Calculated properties

HSE run on C2Ge6PbSi7 (Imm2), ε = +1.6% along [001], all other strain components zero finished: calculated band gap = 0.00 eV
evGW@r2SCAN run on Cl6GeK2 (I4/m), [100]–[001] shear strain: +3% finished: calculated band gap = 5.69 eV